## oxygen interstitial near the interface between orthorhombic Hf0.5Zr0.5O2(100) and amorphous Al2O3, within amorphous Al2O3, 2.4 Å off interface 1, attached to 4 Al in charge state q = 0, to 3 Al in charge state q = -2
r²SCAN results
remark: one site in one model; a metastable level in HSE06; not converged with the cell's size; the same calculation in HSE06 missed its lab check
CTL (0/-1) relative to the o-Hf0.5Zr0.5O2 VBM: 1.74 eV
CTL (-1/-2) relative to the o-Hf0.5Zr0.5O2 VBM: 1.54 eV

## an O vacancy near the interface of orthorhombic Hf0.5Zr0.5O2(100) on amorphous SiO2, 1.8 Å into the orthorhombic Hf0.5Zr0.5O2 from interface 2
r²SCAN results
remark: one site in one model; the same calculation in HSE06 missed its lab check
CTL (+2/+1) relative to the o-Hf0.5Zr0.5O2 VBM: 3.05 eV
CTL (+1/0) relative to the o-Hf0.5Zr0.5O2 VBM: 3.29 eV
CTL (0/-2) relative to the o-Hf0.5Zr0.5O2 VBM: 4.13 eV